Calculated properties

1. Ni2O3 (R-3c): LDA (remark: doubtful: it includes the strain energy of another functional's geometry) formation energy -1.02 eV per atom; vs observed: Ni2O3 (phase not stated): formation enthalpy -489.5 kJ/mol, or -1.015 eV/atom
2. Al4PSbAs2 (Cm): PBE+D3 formation energy -0.40 eV per atom
3. Ta2WMo2 (I4mm): PBE (remark: doubtful: it includes the strain energy of another functional's geometry) formation energy -0.16 eV per atom
4. Cd2Zn2Sn3GeO12 (R3): PBEsol formation energy -1.56 eV per atom
5. Ge3C (P6_3mc): MACE-MPA-0 (machine-learned potential) formation energy 0.46 eV per atom
6. zinc blende aluminium nitride: RPBE formation energy -1.16 eV per atom; vs observed: AlN (wurtzite, P63mc): formation enthalpy -318.4 kJ/mol, or -1.65 eV/atom (300 K)
7. Au3AgIn (P3m1): PET-OMAD-S (machine-learned potential) formation energy -0.04 eV per atom
8. InGaNAs (P3m1): PET-OMAD-S (machine-learned potential) formation energy -0.11 eV per atom
9. RhNiAl2 (P4/mmm): LDA (remark: doubtful: it includes the strain energy of another functional's geometry) formation energy -0.87 eV per atom
10. In10SbP3As6 (P1): rSCAN (remark: doubtful: it includes the strain energy of another functional's geometry) formation energy -0.35 eV per atom
11. theta-Al2Cu (I4/mcm): PBEsol (remark: doubtful: it includes the strain energy of another functional's geometry) formation energy -0.17 eV per atom; vs observed: formation enthalpy -40.2 kJ/mol, or -0.139 eV/atom (θ)
12. In2Sb6Se6TeS5, 2D sheet: LAK (remark: doubtful: it includes the strain energy of another functional's geometry) formation energy -0.26 eV per atom
13. ordered W0.5Mo0.5 (Cmmm): rVV10 (remark: doubtful: it includes the strain energy of another functional's geometry) formation energy 0.01 eV per atom
14. As2SeS2 (Cm): PBE+D4 formation energy -0.18 eV per atom
15. ordered AlAs0.5P0.5 (Cm): PBEsol formation energy -0.49 eV per atom
16. luzonite-type Al0.25Ga0.75As: r²SCAN (remark: doubtful: it includes the strain energy of another functional's geometry) formation energy -0.50 eV per atom